Calculated properties

In experiments on VOCl2 (Immm), the formation enthalpy is -1.789 eV/atom (298 K). VOCl2 (space group Imm2) was studied in r2SCAN+U, where its formation energy equals -1.76 eV/atom.
Ba2PbTeO6 (space group R-3, #148) was studied in hybrid DFT (HSE06), where its formation energy equals -1.92 eV/atom.
ReClF4 (space group Cm, #8) was studied in r2SCAN+rVV10, where its formation energy equals -1.98 eV/atom.
Within DFT (r2SCAN), Ba2LaSc2NbO9 (space group P321, #150) (ISPIN = 1) is found to have a formation energy of -3.52 eV/atom.
TlCaF5 (space group P4/mmm) was studied in DFT (r2SCAN), where its formation energy equals -2.88 eV/atom.
Within r2SCAN+rVV10, ScHfTaO6 (space group P42nm) is found to have a formation energy of -3.61 eV/atom.
Within DFT (PBE), Lu2W3O12 (space group R32, #155) is found to have a formation energy of -2.66 eV/atom.
Within DFT (PBE), Lu3O4I (space group P4/mmm, #123) is found to have a formation energy of -3.02 eV/atom.